Formula & Symmetry & lab value & Method & Density [g/cm³] & Energy above competing phases [meV/atom] & Cohesive energy [eV/atom] \\
\hline
inverse spinel magnesium gallate & Imma & MgGa2O4 (spinel, Fd-3m): density = 5.298 g/cm³ (X-ray density) & r²SCAN & 5.34 & 5 & 5.04 \\